First-principles data

Q: What does r2SCAN+SOC give for the neutral As self-interstitial (As_i) in Sc3CAs [Cmcm] (calculated in a cell of 30 atoms)?
A: The density of states within about 0.4 eV of the Fermi level is 0.598 states/eV per atom.

Q: What does PBEsol+D3(BJ) give for LiCd2GaTe4 [I-42m]?
A: The elastic constant C33 is 50.71 GPa, the elastic constant C44 is 18.65 GPa, the highest zone-centre vibration of the computed cell is 354.2 cm⁻¹, the Poisson's ratio (Hill average) is 0.352, the longitudinal speed of sound in a polycrystal is 3.222 km/s and the transverse speed of sound in a polycrystal is 1.539 km/s.

Q: What does r2SCAN give for a sheet of InSnSe3?
A: The electron affinity is 4.74 eV.

Task: estimate the PBEsol result for the (010) face of PdGa3Sn [P2_1/m] (d_slab = 5.8 Å) (remark: doubtful).
Answer: density of states within about 0.2 eV of the Fermi level 0.382 states/eV per atom

Task: estimate the r2SCAN result for the (010) face of Sc2Mn2Ga2C [C2/m] (d_slab = 4.9 Å).
Answer: mean distance to the nearest neighbour 2.169 Å, distance between the film's outermost nuclei 3.974 Å and shortest distance between two atoms 1.853 Å

Task: estimate the HSE06 result for RhAg7 [Fm-3m].
Answer: bulk modulus 104 GPa

Task: estimate the r2SCAN+SOC result for the (110) face of ordered CdS0.5Se0.5 [I4_1/amd] (d_slab = 3.9 Å).
Answer: ionization potential 5.53 eV

Task: estimate the HSE06 result for substitutional Al on the Si site (Al_Si) in BaSi2TeO8 [C2/m] (1-in-6 replacement).
Answer: lattice constant a 8.248 Å, lattice constant b 5.308 Å, lattice constant c 7.952 Å, mean distance from the doped site to its 4 nearest neighbours 1.747 Å and change in volume per atom 1.545 %

Task: estimate the r2SCAN+rVV10 result for LiTaCoAl [F-43m].
Answer: calculated band gap 1.10 eV

Task: estimate the r2SCAN result for ScNbPd6 [P4/mmm].
Answer: volume 15.5 Å³ per atom

Q: What does HSE06 give for the (100) face of Ca2Au2Al [C2/c] (d_slab = 14.8 Å) (remark: doubtful: it includes the strain energy of another functional's geometry)?
A: The surface energy is 0.63 J/m².

Q: What does PBEsol give for Rb2NaCrF6 [Fm-3m]?
A: The largest spin moment on one atom is 2.496 μB.

Task: estimate the r2SCAN result for BeMg3S4 [I-42m].
Answer: hole mass (harmonic mean over directions) 0.677 m_e

Task: estimate the HSE06 result for the (001) face of YNi4Sn6 [I-42m] (d_slab = 13.9 Å).
Answer: calculated band gap 0.00 eV

Task: estimate the r2SCAN result for the (11-20) surface of TiNb3C2As2 [P3m1] (8.2 Å film).
Answer: mean distance to the nearest neighbour 2.246 Å, distance between the film's outermost nuclei 7.326 Å and shortest distance between two atoms 2.082 Å

Task: estimate the r2SCAN+SOC result for a neutral vacancy on the Pt sublattice (V_Pt) (12-fold site) in YPt3P [Pm] (calculated in a cell of 30 atoms).
Answer: density of states within about 0.4 eV of the Fermi level 0.479 states/eV per atom

Q: What does OFR2 give for substitutional Bi on the Ta site (Bi_Ta) (next to 4 S and 2 Se) in Ta3MoS6Se2 [Imm2] (1-in-6 replacement) (remark: doubtful: the cells may differ in a second way, such as a distortion that only some of them made, so their differences needn't come from the stated change)?
A: The density of states within about 0.4 eV of the Fermi level is 0.488 states/eV per atom.

Task: estimate the r2SCAN result for WCrB [Pnma].
Answer: volume 10.7 Å³ per atom

Q: What does GW (G₀W₀@r2SCAN) give for substitutional Cl on the F site (Cl_F) in PtS4F [P-1] (1-in-4 replacement)?
A: The calculated widest gap near the Fermi level is 2.790 eV and the calculated gap between filled and empty levels is 2.790 eV.

Q: What does PET-MAD-S 1.6 (machine-learned potential) give for a neutral vacancy on the N sublattice (V_N) (site 2 of 3) in ordered Hf0.25Ti1.75N [Imm2] (36-atom supercell, elemental reference states)?
A: The defect formation energy is 4.80 eV.

Q: What does r2SCAN give for a neutral C vacancy (site 3 of 4) in Zr7TaC4N4 [Pm] (32-atom cell)?
A: The density of states within about 0.4 eV of the Fermi level is 0.291 states/eV per atom.

Task: estimate the HSE06 result for Hf4Cu4Sn2Si2AsP3 [Fmm2] (remark: doubtful: it includes the strain energy of another functional's geometry).
Answer: energy of mixing from Hf2Cu2SnSiAs2 and Hf2Cu2SnSiP2 in the P-4m2 structure 3.169 meV/atom

Q: What does r2SCAN+SOC give for substitutional Ta on the Sc site (Ta_Sc) (next to 3 C) in Sc8C3O [R-3m] (1-in-16 replacement)?
A: The density of states within about 0.4 eV of the Fermi level is 0.597 states/eV per atom.

Q: What does SCAN give for the (100) surface of RbNaS [P4/nmm] (9.3 Å film)?
A: The ionization potential is 3.63 eV.